DFT results

cubic HfZr3N3 (Pm-3m); r²SCAN; formation energy per atom -1.6 eV/atom
Be7B2C3 (R3m); r²SCAN; formation energy per atom -0.2 eV/atom
PtAu2MoO6 (Pca21), no spin; r²SCAN; formation energy per atom -1.0 eV/atom
monoclinic AuSiNS (C2/c); r²SCAN; formation energy per atom -0.6 eV/atom
rhombohedral Ga3Bi5 (R3m); r2SCAN+rVV10; formation energy per atom 0.1 eV/atom
cubic CsK2As (Fm-3m); r²SCAN; formation energy per atom -0.4 eV/atom
orthorhombic CuSi2P3 (Imm2), treated as non-magnetic; r²SCAN; formation energy per atom -0.3 eV/atom
TiMnGe (P-62m); r²SCAN; formation energy per atom -0.6 eV/atom
monoclinic Cu3As2 (C2/m); r2SCAN+rVV10; formation energy per atom 0.0 eV/atom
ScOBr (Pmmn); r2SCAN+D4; formation energy per atom -3.1 eV/atom
tetragonal Cu4MoO5 (I4); r²SCAN; formation energy per atom -1.1 eV/atom
tetragonal CaCrO3 (P4/mbm); r2SCAN+U; formation energy per atom -2.6 eV/atom
tetragonal Ca2YSe (P4/nmm); r²SCAN; formation energy per atom -1.0 eV/atom
trigonal Ni3GaAs3 (P3m1); r2SCAN+rVV10; formation energy per atom -0.3 eV/atom
TiTa2Fe4IrSn3 (I-4m2); r²SCAN; formation energy per atom -0.1 eV/atom
CaScCF (P4/nmm); r²SCAN; formation energy per atom -1.7 eV/atom